Calculated properties

zinc-blende SnC (F-43m), (110) surface, 3.6 Å film, hydrogen-capped / PBEsol / calculated lowest direct bandgap 3.309 eV
monoclinic Ga2Se3, (010) slab, 17.5 Å film / PBE / electron affinity 3.9 eV
MnVO4 (Pmn2_1, No. 31), (100) slab, 4.3 Å film / PBE / ionization energy 6.1 eV
MoS2, Sb substituting for S in a sheet, 12.5% Sb / PBEsol / total magnetization of the cell 1 μB / highest spin magnetic moment among all atomic sites 0.132 μB
Sc5AlN6 (P2/m, No. 10), oxygen-on-nitrogen substitution (site 2 of 4), 1 in 12 / PBEsol / calculated largest gap near EF 0.217 eV / calculated highest occupied to lowest unoccupied eigenvalue gap 0.000 eV
InCu3O2 (R-3m, No. 166), (0001) slab, 13.1 Å film / PBE / ionization energy 4.3 eV
Ta2NbC3 (P-62m, No. 189), (10-11) slab, 5.0 Å film / PBEsol (remark: doubtful) / density of states within about 0.2 eV of the Fermi energy 0.114 states/eV per atom
GeSb2Se4, arsenic-on-selenium substitution (next to 3 Sb) in a sheet, under +2.4% of biaxial strain in its plane, 25% As / rev-vdW-DF2 (remark: doubtful) / total magnetization of the cell 0.208 μB / highest spin magnetic moment among all atomic sites 0.042 μB
HfZrN2Cl2 (R3m, No. 160), 2D sheet, 3 layers / MACE-MPA-0+D3(BJ) (machine-learned potential) / cleavage energy Ecl 0.3 J/m²
ZnSiN2 (R3m, No. 160), (11-20) slab, 7.7 Å film / PBE / average nearest-neighbor distance 1.771 Å / extent of the slab's atomic coordinates along the surface normal 6.913 Å / smallest interatomic separation 1.643 Å
face-centered cubic Ru, (110) slab, 9.3 Å film / EAM (force field) / specific surface energy 2.9 J/m²
Si, (001) slab, 6.8 Å film, hydrogen-capped / PBE (remark: doubtful: it includes the strain energy of another functional's geometry) / surface energy referenced to the bulk and molecular H2 0.497 J/m²
Mo2S3Se (P2_1/m, No. 11), 2D sheet, 3 layers / rev-vdW-DF2 / calculated lowest direct bandgap 1.447 eV
Sc3In2N5 (R-3m, No. 166), neutral scandium-site vacancy (site 1 of 2), 30-atom cell, from the pure elements / MACE-MPA-0+D3(BJ) (machine-learned potential) / defect formation energy 6.8 eV
CdHg2Zn3Se6 (Cm, No. 8), (010) slab, 6.3 Å film / PBE / specific surface energy 0.2 J/m²
β-NaAlO2, (010) slab, 10.6 Å film / AM05 / calculated lowest direct bandgap 3.132 eV